1. MgZn3Se4 (P-43m), Ni on Zn's site, an ordered alloy: hybrid DFT (HSE06) closest nickel–selenium distance, charge state 0 2.43 angstrom, Ni dopant offset from the lattice site at q = 0 0.13 angstrom, closest nickel–selenium distance, charge state -1 2.43 angstrom, Ni dopant offset from the lattice site at q = -1 0.00 angstrom